[GGA-PBEsol] orthorhombic TlZn3 (Immm): mean nearest-neighbour (NN) distance of zinc for a coordination number of 12 = 3.001 Å